Calculated properties

We ran harmonic transition-state theory on optB88-vdW//rev-vdW-DF2 on CH2OH* → CH2* + OH* on Si-terminated tetragonal WSi2(112) (remark: the same calculation in rev-vdW-DF2 missed its lab check on barriers) and found that its log10(kf/s⁻¹) at 200 °C is 3.2, its log10(kf/s⁻¹) at 300 °C is 4.8 and its log10(kf/s⁻¹) at 400 °C is 5.9.

We ran rev-vdW-DF2//r²SCAN+rVV10 on HfCl4 adsorbed on a full inhibitor layer of acetylacetone (enol) (bound by Hacac → C5H7O2* + ½ H2; 2.5 per nm²), less one molecule per cell, on Ru (0001), bare (surface cell area 1.57 nm²) (remark: not checked against measurements) and found that its molecular adsorption energy (negative if bound) is -1.28 eV.

When an ordered alloy with C substituting for 1 of 8 Si atoms in Si (space group Fd-3m, No. 227) (neutral Si7C supercell, space group P-43m, uniaxial tension along [111], all other stress components relaxed) is calculated with DFT (r2SCAN), the lateral strain normal to both the tensile axis and [1-10] at 12.5% elongation is -1.5 %, the lateral strain normal to both the tensile axis and [1-10] at 13.1% elongation is -1.5 %, the lateral strain normal to both the tensile axis and [1-10] at 13.8% elongation is -1.5 % and the lateral strain normal to both the tensile axis and [1-10] at 15% elongation is -1.4 %.

When interstitial H near the interface of Si3N4 with GaN of either polarity (0.0 Å into the amorphous Si3N4 from interface 2, the N face, (000-1), of GaN against Si3N4, bonded to 1 N at charge +1, bonded to 1 N at charge -1) is calculated with TASK (remark: one site in one model; a metastable level in HSE06; the H stays a proton, with its electrons on the stack's own atoms; the same calculation in HSE06 missed its lab check), the Et − Ev (0/-1), GaN is 0.41 eV.

When Si vacancy diffusion in Ti3SiC2 (space group P63/mmc, No. 194) (self-diffusion) is calculated with PBEsol on r²SCAN geometries (remark: the same calculation in r2SCAN missed its lab check; diffusion in real samples may be far faster), the Ea for diffusion, equilibrium cv, vs. bulk Si is 3.24 eV.

When gaseous HfCl2(OMe)2 (name: dichlorodimethoxohafnium) is calculated with ωB97X-D3(BJ), the q_Hirshfeld(Hf) is 0.77 e, the charge on each chlorine atom by Hirshfeld partitioning is -0.23 e and the Hirshfeld partial charge of each methoxide ligand is -0.15 e.

When the surface reaction CH2CHCCH* + O* ⟶ CHCHCCH* + OH* on the Ir(211) slab is calculated with optB88-vdW//rev-vdW-DF2 (remark: the same calculation in rev-vdW-DF2 missed its lab check), the Ea relative to separately adsorbed reactants is 1.52 eV.

When the gas-phase reaction PdCp(allyl) + H2 → PdCpH + propene is calculated with CCSD(T)//PBE0-D3(BJ) (remark: not checked against measurements; the saddle lies below the separated products; oxidative addition wasn't searched), the ΔH‡ (298 K), one step, relative to separated reactants is 132.8 kJ/mol.

When the etch step (*O)2GeF2 + H2O(g) → (*O)GeF2(OH) + *OH (H2O breaking the Ge-O back bond; once the site has reacted with 1 HF; Ge in place of the reacting Si atom) on hydroxylated α-cristobalite SiO2(101) (4.9 OH/nm², single silanols) (cell area 1.63 nm²) is calculated with transition-state theory on HSE06-D3(BJ)//r²SCAN+rVV10 (remark: r2SCAN+rVV10 missed its lab check on barriers), the decadic logarithm of the barrier-crossing frequency per vacant site in s⁻¹ from the gas at 1 Torr and 25 °C is -2.5, the decadic logarithm of the barrier-crossing frequency per vacant site in s⁻¹ from the gas at 1 Torr and 250 °C is -1.0, the decadic logarithm of the barrier-crossing frequency per vacant site in s⁻¹ from the gas at 1 Torr and 600 °C is -0.1, the common logarithm of the rate coefficient in s⁻¹ for crossing the barrier from the adsorbed state at 25 °C is 3.1, the common logarithm of the rate coefficient in s⁻¹ for crossing the barrier from the adsorbed state at 250 °C is 7.2 and the common logarithm of the rate coefficient in s⁻¹ for crossing the barrier from the adsorbed state at 600 °C is 9.4.

When gaseous Re(O)Me (name: methyloxorhenium) is calculated with ωB97M-V//ωB97X-D3(BJ) (remark: a ground state's spin is unsure), the rhenium 5d content of the orbital containing the added electron in the relaxed negative ion is 59 %, the oxygen 2p content of the orbital containing the added electron in the relaxed negative ion is 27 %, the fraction of the relaxed anion's excess-electron orbital outside the occupied free-atom shells is 11 % and the rms radius of the added electron's orbital at the anion equilibrium geometry is 1.6 Å.

We ran RPBE//rev-vdW-DF2 on CH2C(O)CHNCHO adsorbed on Cu(111) (remark: the same calculation in rev-vdW-DF2 missed its lab check) and found that its formation energy ΔEf with respect to gaseous CH4, H2O, NH3 and H2 is 8.48 eV.

When gaseous Ni(C2Me2)(CO)2 (name: (2-butyne)dicarbonylnickel) is calculated with ωB97M-V//ωB97X-D3(BJ) (remark: not checked against measurements; the double hybrid and the other functionals disagree), the first vertical ionization energy is 7.65 eV and the ionization energy (adiabatic) is 6.99 eV.

We ran HISS on N on Ga's site in wurtzite GaN (space group P63mc) (net spin 0 μB at charge 0 and 1 μB at charge -1, in a metastable form at charge 0) (remark: such values missed their lab check) and found that its photon energy of vertical emission on electron capture at charge 0, if radiative is 0.81 eV, its vertical electron photoionization energy of the defect in charge state -1 is 2.59 eV, its classical (Franck-Condon) emission energy for radiative hole capture at charge -1 is 1.47 eV and its E_abs for hole photoemission to the valence band from q = 0 (vertical) is 3.24 eV.

When Si dissolved in HfN (space group Fm-3m, No. 225) (rich limits from the elemental reference phases or the onset of spontaneous vacancy formation, neglecting secondary compound phases) is calculated with PBEsol on r²SCAN geometries (remark: the same calculation in r2SCAN missed its lab check), the activation energy for Hf-vacancy-mediated diffusion at equilibrium under Hf-rich conditions, referenced to the most stable site is 7.64 eV, the activation energy for N-vacancy-mediated diffusion at equilibrium under Hf-rich conditions, referenced to the most stable site is 3.40 eV, the activation energy for Hf-vacancy-mediated diffusion at equilibrium under N-rich conditions, referenced to the most stable site is 4.14 eV and the activation energy for N-vacancy-mediated diffusion at equilibrium under N-rich conditions, referenced to the most stable site is 7.48 eV.

We ran PBE0-D3(BJ)//ωB97X-D3(BJ) on the gas-phase dissociation Sn(nBu)Cl3 → SnCl3 + nBu (remark: not checked against measurements) and found that its BDE(0 K) is 2.73 eV.

We ran PBE0-D3(BJ)//ωB97X-D3(BJ) on the gas-phase dissociation Ir(NH2)2 → Ir(NH2) + NH2 (remark: not checked against measurements) and found that its BDE(0 K) is 3.64 eV.

When an O atom (bonded to 4 In; to 3 In without the defect; 2.96 Å from the defect) at an O vacancy (charge +2; the missing O was bonded to 4 In; nearest metals In at 2.1 Å, In at 2.2 Å, In at 2.3 Å, In at 2.7 Å and In at 3.5 Å) in amorphous In2O3 is calculated with DFT (r2SCAN) (remark: such values missed their lab check; a learned potential made the glass; the structure isn't a minimum in HSE06; includes a lasting rearrangement of the glass), the ¹⁷O C_Q is 3.22 MHz and the η (EFG) is 0.09.

We ran HSE06-D3//r²SCAN+rVV10 on trisilylamine adsorbed on β-Si3N4(0001) with 6.0 NH2 and 6.0 NH per nm² (molecularly adsorbed at 0.67 per nm²) (remark: not checked against measurements) and found that its binding energy to the surface (negative if bound) is -0.61 eV.

When Co lattice-matched in-plane to an Fe(100) substrate is calculated with RPBE (remark: the same calculation in r2SCAN+rVV10 missed its lab check on wetting), the energy per atom to add ML 1, referenced to strain-free bulk metal (negative if wetting) is -0.06 eV, the ΔEf (ML 2) per atom vs. unstrained bulk metal is 0.04 eV, the ΔEf (ML 3) per atom vs. unstrained bulk metal is 0.02 eV, the excess surface energy of the monolayer-covered substrate over the bare substrate, bulk-metal reference is -0.12 J/m^2, the −E_ads per atom for the first monolayer, relative to free atoms (positive = bound) is 4.41 eV and the energy per atom to bury the first monolayer beneath the top substrate layer is -0.11 eV.

When S-substituted β-Ga2O3 (C2/m, S on O sites, S/(S+O) = 2.78 at.%, 1.6×10²¹ cm⁻³) (periodic array of neutral dopants, site beside 3 Ga (1 of them tetrahedral), at the undoped r2SCAN lattice, no spin-orbit coupling) is calculated with DFT (r2SCAN) (remark: not checked against measurements; the valence band edge is ill-defined), the ΔE on doping of the lowest split VBM level is -0.153 eV, the weight of the lowest split VBM level in the spectral function is 55 %, the doping shift ΔEv of the second-lowest-energy component of the split VB edge is 0.148 eV, the share of the valence-band-edge spectral weight in the second-lowest split level is 8 %, the shift on doping of the third-lowest level into which the valence band edge splits is 0.465 eV and the spectral weight of the third-lowest level into which the valence band edge splits is 27 %.

When the nitrogen-on-oxygen substitutional defect in amorphous indium-gallium-zinc oxide (In:Ga:Zn molar ratio of 1:1:2) (where the host O had bonds of 1.88 Å to Ga and 2.02, 2.07 and 2.08 Å to Zn, Fermi level at the bottom of the conduction band, with respect to 1/2 N2 and 1/2 O2) is calculated with DFT (r2SCAN) (remark: a learned potential made the glass; not checked against measurements, and a related check on crystals missed; one site in one model; may include the glass's own relaxation; includes a lasting rearrangement of the glass), the defect formation energy, q = -1 is 3.30 eV.

When the reaction Si-O + HCl → Si-Cl + H-O of one molecule with one Si-O bond in organosilicate glass (SiCOH) with CH3/Si = 1 (Si22C22O33H66 model) (one bond chosen as representative, 1.63 Å long, coordination 3 O + 1 C at the attacked Si and 2 Si at the leaving O, angle at that O 145°) is calculated with PBE0-D3(BJ) on r²SCAN+rVV10 geometries (remark: the glass is a bond-switching model), the computed Eg (Γ point, unreacted cell without the molecule) is 7.60 eV, the computed HOMO–LUMO gap of the reactant-complex cell at Γ is 7.75 eV, the computed electronic gap of the cell at k = 0 in the transition state (TS) is 7.33 eV and the computed HOMO–LUMO gap of the product cell at Γ is 7.78 eV.

When the reaction [Ge(OH)6]²⁻ + C3H4O4 ⇌ [Ge(C3H2O4)(OH)4]²⁻ + 2 H2O in aqueous solution (ligand, in any protonation state: malonate) is calculated with LC-ωPBE-D3(BJ)/SMD//B3LYP-D4 with no outer waters (remark: not checked against measurements, and ωB97M-V/SMD's mean absolute error on binding constants is 8.1 log units), the log_10 K (25 °C) is 21.6.

When the asymmetric 67° grain boundary (0 1 -3)/(-3 -2 3) in D023 Al3Zr is calculated with DFT (r2SCAN) (remark: not checked against measurements), the grain-boundary energy γGB is 1.2 J/m^2.